{"compound": "amorphous indium gallium zinc oxide with an atomic ratio of In:Ga:Zn = 1:2:1", "system": "O atom (of a hydroxyl; neighbours Ga at 1.88 Å (which has 4 O), Ga at 2.04 Å (3 O); H at 0.972 Å; 0.97 Å from the defect) at interstitial H (charge -1; as a hydroxyl; nearest metals Ga at 2.4 Å, Ga at 2.5 Å, In at 3.1 Å, Ga at 3.3 Å and Ga at 3.3 Å)", "method": "HSE06 on r²SCAN geometries", "remark": "such values missed their lab check; a learned potential made the glass; metals trap two of the electrons, and in HSE06 such forms are almost never as stable as charge +1; includes a lasting rearrangement of the glass", "oxygen-17 quadrupolar coupling C_Q [MHz]": -6.15, "asymmetry parameter η of the electric field gradient tensor": 0.87}
{"compound": "In-Ga-O in the amorphous phase (In:Ga at. ratio 1:5)", "system": "O atom (bonded to 3 Ga; 2.83 Å from the defect) at an O vacancy with one H 2.9 Å away (charge -1; as H on metal; the missing O was bonded to 4 Ga; the metals nearest to the vacant site are Ga at 1.4 Å, Ga at 1.5 Å, Ga at 2.4 Å, Ga at 3.5 Å and Ga at 3.8 Å)", "method": "r²SCAN", "remark": "such values missed their lab check; a learned potential made the glass; metals trap two of the electrons, and in HSE06 such forms are almost never as stable as charge +1", "oxygen-17 quadrupolar coupling C_Q [MHz]": 5.58, "asymmetry parameter η of the electric field gradient tensor": 0.34}
{"compound": "amorphous In-Ga-Zn oxide (In:Ga:Zn = 2:3:1)", "system": "O atom (bonded to 1 In and 2 Ga; 2.56 Å from the defect) at an O vacancy holding one H (charge +1; as H on metal; the missing O was bonded to 1 In, 1 Ga and 1 Zn; nearest metals In at 1.7 Å, Zn at 2.1 Å, Ga at 2.4 Å, In at 3.2 Å and In at 3.4 Å)", "method": "LAK on r²SCAN geometries", "remark": "such values missed their lab check; a learned potential made the glass; includes a lasting rearrangement of the glass", "oxygen-17 quadrupolar coupling C_Q [MHz]": 5.60}
{"compound": "amorphous indium gallium zinc oxide with an atomic ratio of In:Ga:Zn = 3:2:1", "system": "O atom (bonded to 3 In and 1 Zn; 2.54 Å from the defect) at interstitial H (charge -1; as a hydroxyl; nearest metals In at 2.4 Å, Zn at 2.4 Å, In at 2.5 Å, Ga at 2.6 Å and In at 3.1 Å)", "method": "HSE06 on r²SCAN geometries", "remark": "such values missed their lab check; a learned potential made the glass; metals trap two of the electrons, and in HSE06 such forms are almost never as stable as charge +1", "oxygen-17 quadrupolar coupling C_Q [MHz]": 1.95}
{"compound": "In-Ga-O in the amorphous phase (In:Ga at. ratio 1:1)", "system": "O atom (bonded to 2 In and 1 Ga; 3.65 Å from the defect) at interstitial H (charge +1; as a hydroxyl; nearest metals Ga at 2.4 Å, Ga at 2.5 Å, Ga at 2.5 Å, Ga at 2.6 Å and In at 3.2 Å)", "method": "HSE06 on r²SCAN geometries", "remark": "such values missed their lab check; a learned potential made the glass", "oxygen-17 quadrupolar coupling C_Q [MHz]": 5.57}
{"compound": "amorphous indium gallium zinc oxide with an atomic ratio of In:Ga:Zn = 4:2:3", "system": "O atom (bonded to 1 In and 2 Ga; 2.71 Å from the defect) at an O vacancy with one H 2.7 Å away (charge -1; as H on metal; the missing O was bonded to 1 In, 1 Ga and 1 Zn; the metals nearest to the vacant site are Zn at 1.8 Å, In at 1.8 Å, In at 2.8 Å, In at 2.9 Å and Ga at 3.1 Å)", "method": "r²SCAN", "remark": "such values missed their lab check; a learned potential made the glass; metals trap two of the electrons, and in HSE06 such forms are almost never as stable as charge +1", "oxygen-17 quadrupolar coupling C_Q [MHz]": -4.19, "asymmetry parameter η of the electric field gradient tensor": 0.77}
{"compound": "In-Zn-O in the amorphous phase (In:Zn at. ratio 5:1)", "system": "O atom (bonded to 2 In and 2 Zn at 1.97 to 2.18 Å), defect-free, quenched sample 5", "method": "r²SCAN with semicore states", "remark": "such values missed their lab check; a learned potential made the glass; the sign means little, as η is near 1", "oxygen-17 quadrupolar coupling C_Q [MHz]": -1.45}
{"compound": "In-Zn-O in the amorphous phase (In:Zn at. ratio 1:5)", "system": "O atom (bonded to 4 Zn; 2.93 Å from the defect) at an O vacancy (charge +2; the missing O was bonded to 4 Zn; nearest metals Zn at 1.9 Å, Zn at 1.9 Å, Zn at 2.1 Å, Zn at 2.3 Å and Zn at 3.4 Å)", "method": "HSE06 on r²SCAN geometries", "remark": "such values missed their lab check; a learned potential made the glass; includes a lasting rearrangement of the glass", "oxygen-17 quadrupolar coupling C_Q [MHz]": 1.50}
{"compound": "In-Zn-O in the amorphous phase (In:Zn at. ratio 2:1)", "system": "O atom (of a hydroxyl; neighbours Zn at 2.11 Å (which has 4 O), In at 2.35 Å (6 O), In at 2.44 Å (6 O); H at 0.972 Å; 0.97 Å from the defect) at interstitial H (charge +1; as a hydroxyl; nearest metals Zn at 2.4 Å, In at 2.8 Å, In at 2.8 Å, In at 2.9 Å and In at 3.2 Å)", "method": "HSE06 on r²SCAN geometries", "remark": "such values missed their lab check; a learned potential made the glass", "oxygen-17 quadrupolar coupling C_Q [MHz]": -6.11, "asymmetry parameter η of the electric field gradient tensor": 0.24}
{"compound": "amorphous Ga-Zn oxide (Ga:Zn = 2:1)", "system": "O atom (bonded to 2 Ga and 1 Zn; 3.47 Å from the defect) at interstitial H (charge +1; as a hydroxyl; nearest metals Ga at 2.4 Å, Zn at 2.4 Å, Ga at 2.6 Å, Ga at 3.1 Å and Ga at 3.3 Å)", "method": "HSE06 on r²SCAN geometries", "remark": "such values missed their lab check; a learned potential made the glass", "oxygen-17 quadrupolar coupling C_Q [MHz]": 5.11}
{"compound": "amorphous Ga-Zn oxide (Ga:Zn = 1:1)", "system": "O atom (bonded to 3 Ga at 1.82 to 1.86 Å), defect-free, quenched sample 7", "method": "r²SCAN with semicore states", "remark": "such values missed their lab check; a learned potential made the glass", "oxygen-17 quadrupolar coupling C_Q [MHz]": 5.42}
{"compound": "amorphous Ga-Zn oxide (Ga:Zn = 5:1)", "system": "O atom (bonded to 3 Ga at 1.85 to 1.91 Å) (the lower in coupling of 2 such), defect-free, quenched sample 5", "method": "r²SCAN with semicore states", "remark": "such values missed their lab check; a learned potential made the glass", "oxygen-17 quadrupolar coupling C_Q [MHz]": 5.72}
{"compound": "amorphous indium gallium zinc oxide with an atomic ratio of In:Ga:Zn = 1:1:4", "system": "O atom (bonded to 2 In and 2 Zn; 2.62 Å from the defect) at an O vacancy holding one H (charge -1; as H on metal; the missing O was bonded to 1 In and 2 Zn; nearest metals Zn at 1.6 Å, Zn at 1.8 Å, In at 1.8 Å, In at 2.8 Å and Zn at 2.8 Å)", "method": "HSE06 on r²SCAN geometries", "remark": "such values missed their lab check; a learned potential made the glass; metals trap two of the electrons, and in HSE06 such forms are almost never as stable as charge +1", "oxygen-17 quadrupolar coupling C_Q [MHz]": -2.32}
{"compound": "Ga-Zn-O in the amorphous phase (Ga:Zn at. ratio 1:2)", "system": "O atom (bonded to 4 Zn; 2.80 Å from the defect) at an O vacancy holding one H (charge -1; as H on metal; the missing O was bonded to 1 Ga and 3 Zn; nearest metals Zn at 1.7 Å, Ga at 1.9 Å, Zn at 1.9 Å, Zn at 2.0 Å and Zn at 3.5 Å)", "method": "r²SCAN", "remark": "such values missed their lab check; a learned potential made the glass; it may ionize in a larger cell; metals trap two of the electrons, and in HSE06 such forms are almost never as stable as charge +1", "oxygen-17 quadrupolar coupling C_Q [MHz]": -1.96, "asymmetry parameter η of the electric field gradient tensor": 0.57}
{"compound": "amorphous InGaZnO4", "system": "O atom (bonded to 1 In and 3 Zn; 2.90 Å from the defect) at an O vacancy with one H 2.7 Å away (charge -1; as H on metal; the missing O was bonded to 1 In and 3 Zn; the metals nearest to the vacant site are In at 1.4 Å, Zn at 2.2 Å, Zn at 2.4 Å, Zn at 3.0 Å and In at 3.2 Å)", "method": "LAK on r²SCAN geometries", "remark": "such values missed their lab check; a learned potential made the glass; metals trap two of the electrons, and in HSE06 such forms are almost never as stable as charge +1; includes a lasting rearrangement of the glass", "oxygen-17 quadrupolar coupling C_Q [MHz]": 0.91}
{"compound": "amorphous In-Ga-Zn oxide (In:Ga:Zn = 2:1:3)", "system": "O atom (bonded to 4 Zn; 2.98 Å from the defect) at an O vacancy holding one H (charge +1; as H on metal; the missing O was bonded to 1 Ga and 3 Zn; nearest metals Zn at 1.8 Å, Zn at 2.0 Å, Zn at 2.3 Å, Ga at 2.9 Å and Zn at 3.4 Å)", "method": "LAK on r²SCAN geometries", "remark": "such values missed their lab check; a learned potential made the glass", "oxygen-17 quadrupolar coupling C_Q [MHz]": 3.33}